DFT results

Calculations on YFe(BO3)2 (R32, no. 155) with r2SCAN+U yield a formation energy of -2.80 eV per atom.